monoclinic Ni-Au-In compound Ni4AuIn (space group No. 12), P = 2.5 GPa by PBEsol → calculated band gap 0.00 eV